Simulation summary

formula  space group  system  functional  remark  result
tetragonal Ge2 Ni2 Pd1 Rh1  P4mm  uniaxial strain ∥ [100]: -0.75%  OFR2  -  average DOS within approximately ±0.2 eV of the Fermi level 0.399 states/eV per atom
hexagonal Co2 Mo1 Pt3  P6̄m2  -  LDA  -  average DOS within approximately ±0.2 eV of the Fermi level 1.173 states/eV per atom; spin polarization near the Fermi level -32.01 %; max. atomic spin moment ms 1.814 μB
hexagonal Cu1 Nb2  P6₃/mmc  -  LDA  -  average DOS within approximately ±0.2 eV of the Fermi level 0.919 states/eV per atom
monoclinic Hg2 La3 Sn4  C2/m  -  HSE06  -  average DOS within approximately ±0.2 eV of the Fermi level 0.315 states/eV per atom
trigonal Hf2 S2 Se4 Ta1  P3m1  -  MS1  -  average DOS within approximately ±0.2 eV of the Fermi level 0.291 states/eV per atom
GeS2  P63/mmc  -  HSE06+D3(BJ)  -  average DOS within approximately ±0.2 eV of the Fermi level 0.234 states/eV per atom
monoclinic S1 Se5 Si4  C2/m  -  MS-B86bl  -  average DOS within approximately ±0.2 eV of the Fermi level 0.237 states/eV per atom
tetragonal Ca1 P2 Pd4 Si2 Y1  P4mm  [110] axis strained by +3%, remaining dimensions unchanged  r²SCAN  -  average DOS within approximately ±0.2 eV of the Fermi level 0.398 states/eV per atom; ΔE vs. the undeformed cell 7.389 meV/atom; σ_uniaxial (tensile > 0) 4.517 GPa
cubic Ag1 Rh7  Fm3̄m  -  optB86b-vdW  -  average DOS within approximately ±0.2 eV of the Fermi level 1.604 states/eV per atom
CsCl-type RhTi  -  -  r²SCAN+SOC  -  average DOS within approximately ±0.2 eV of the Fermi level 1.357 states/eV per atom
rhombohedral Cr1 Mo3 N4  R3̄m  -  PBEsol  doubtful  average DOS within approximately ±0.2 eV of the Fermi level 0.651 states/eV per atom; max. atomic spin moment ms 2.493 μB
trigonal Gd1 Li3 Sb2  P3̄m1  cell parameters taken from Li₃AcSb₂  PBEsol  -  average DOS within approximately ±0.2 eV of the Fermi level 1.813 states/eV per atom; spin polarization near the Fermi level -96.91 %; max. atomic spin moment ms 6.751 μB